First-principles data

formula & symmetry & system & method & result \\
\hline
NbW$_4$Mo intermetallic & P3m1 & neutral $\mathrm{V_{W}}$ (next to 8 W), 36-atom supercell & PBEsol & density of states within about 0.4 eV of the Fermi level 0.530 states/eV per atom \\
TiNi$_6$Zn intermetallic & P4/mmm & $\mathrm{Fe_{Ni}}$ (site 2 of 2), 1 out of 24 & PBEsol & density of states within about 0.4 eV of the Fermi level 0.880 states/eV per atom; spin polarisation near the Fermi level -25.48 %; net spin moment of the cell 6.396 μB; largest spin moment on one atom 2.551 μB \\
V$_2$W$_3$C$_2$N$_3$ & P3m1 & $\mathrm{Mo_{W}}$ (site 3 of 3), 1 out of 12 & PBEsol & density of states within about 0.4 eV of the Fermi level 0.255 states/eV per atom \\
PdAu & C2/m & - & vdW-DF-C09 & density of states within about 0.4 eV of the Fermi level 0.948 states/eV per atom \\
manganese germanide Mn$_2$Ge & I4/mmm & - & HSE06 & density of states within about 0.4 eV of the Fermi level 0.317 states/eV per atom; spin polarisation near the Fermi level -6.13 %; largest spin moment on one atom 4.427 μB \\
scandium cobalt telluride Sc$_5$Co$_2$Te & Fmmm & $\mathrm{Ta_{Sc}}$ (4-fold site), 1 out of 20 & r2SCAN & density of states within about 0.4 eV of the Fermi level 0.820 states/eV per atom \\
iridium tungsten oxide IrW$_3$O$_8$ & Immm & - & SCAN & density of states within about 0.4 eV of the Fermi level 0.457 states/eV per atom \\
Zr$_4$FeNi intermetallic & I422 & $\mathrm{Cu_{Fe}}$, 1 out of 4 & HSE06 & density of states within about 0.4 eV of the Fermi level 0.746 states/eV per atom \\
In$_5$AlN$_4$As$_2$ & P3m1 & $\mathrm{Cd_{In}}$ (site 1 of 5), 1 out of 15 & HSE06 & density of states within about 0.4 eV of the Fermi level 0.117 states/eV per atom \\
cobalt gallium selenide Co$_4$GaSe$_8$ & I-4m2 & $\mathrm{Te_{Se}}$ (4-fold site), 1 out of 16 & LDA & density of states within about 0.4 eV of the Fermi level 0.622 states/eV per atom \\
yttrium hafnium zirconium nitride Y$_2$HfZrN$_4$ & P2/m & neutral $\mathrm{Y_{Hf}}$, 32-atom supercell & PBEsol & density of states within about 0.4 eV of the Fermi level 0.203 states/eV per atom \\
Ir4Ni & C2/m & - & PBEsol & density of states within about 0.4 eV of the Fermi level 1.147 states/eV per atom; spin polarisation near the Fermi level -1.28 %; largest spin moment on one atom 0.055 μB \\
yttrium palladium boride Y$_2$Pd$_6$B & Fm-3m & neutral $\mathrm{V_{Y}}$, 36-atom supercell & r2SCAN+SOC & density of states within about 0.4 eV of the Fermi level 0.377 states/eV per atom \\
BaMg$_2$LaCo intermetallic & P4/mmm & neutral $\mathrm{V_{La}}$, 30-atom supercell & r2SCAN+SOC & density of states within about 0.4 eV of the Fermi level 0.748 states/eV per atom \\
AuCu$_2$ intermetallic & I4/mmm & $\mathrm{Ag_{Au}}$, 20% Ag doping & r2SCAN+SOC & density of states within about 0.4 eV of the Fermi level 0.278 states/eV per atom \\
potassium gold gallium telluride KAuGa$_2$Te$_4$ & I-4 & - & WC & density of states within about 0.4 eV of the Fermi level 0.284 states/eV per atom \\